DFT results

DFT (r2SCAN) gives Cd4H5F3 in P-43m (remark: doubtful: the cell and its end members may not have kept one structure) a CdF2–CdH2 mixing energy (Fm-3m endmembers as reference) of -18.05 meV/atom.